* CO adsorbed on Ir(211) with an O precoverage of 9.1 nm⁻², lateral cell area: 1.09 nm²: rev-vdW-DF2 (remark: the layer has a lower arrangement that the search missed; the search may have missed a lower arrangement of the layer) d_min(C–Ir), adsorbate C to surface Ir 1.87 angstrom, d_C–O of the adsorbed species 1.15 angstrom